DFT results

| compound | system | functional | remark | quadrupole coupling C_Q of ¹⁷O [MHz] |
|---|---|---|---|---|
| low-density amorphous InGaZnO4 (5.53 g/cm³) | O atom (bonded to 1 In and 2 Ga; 3.13 Å from the defect) at an O vacancy (charge 0; the missing O was bonded to 3 In and 1 Ga; nearest metals In at 1.5 Å, Ga at 1.8 Å, In at 2.6 Å, In at 2.7 Å and Ga at 3.2 Å) | HSE06 on r2SCAN geometries | such values missed their lab check; a learned potential made the glass; includes a lasting rearrangement of the glass | 4.45 |
| amorphous In-Ga-Zn oxide (In:Ga:Zn = 1:3:2) | O atom (bonded to 3 Ga; 2.89 Å from the defect) at an O vacancy (charge 0; the missing O was bonded to 1 In, 1 Ga and 2 Zn; nearest metals Ga at 1.5 Å, Zn at 1.5 Å, Zn at 2.3 Å, In at 2.7 Å and Ga at 3.4 Å) | HSE06 on r2SCAN geometries | such values missed their lab check; a learned potential made the glass | 6.32 |
| a-InGaZnO (In:Ga:Zn = 3:1:2) | O atom (bonded to 2 In and 2 Zn at 1.95 to 2.21 Å), melt-quench model no. 6, without defects | LAK on r2SCAN geometries | such values missed their lab check; a learned potential made the glass | 1.40 |